Within DFT (PBEsol), N diffusion along the (11-23)[1-100] symmetric tilt grain boundary in hcp Ru (remark: the same calculation in r2SCAN missed its lab check) is found to have an energy of the substitutional N above the most stable state of N there of 1.00 eV and an energy of the interstitial N above the most stable state of N there of 0.00 eV. Within hybrid DFT (HSE06), a Si dangling bond (backed by three Si, a centre of the Pb family) near the interface of SiO2 on (001)-oriented Si (0.9 Å into the Si from interface 1, total charge 0, reaction: Si• + H2 → Si-H + H) (remark: one path at one site in one model; the released atom ends up bonded, not free; this method missed its lab check) is found to have an energy of the initial state relative to the neutral dangling bond alone and H2 in the gas of 0.19 eV and an energy of the transition state relative to the neutral dangling bond alone and H2 in the gas of 0.70 eV.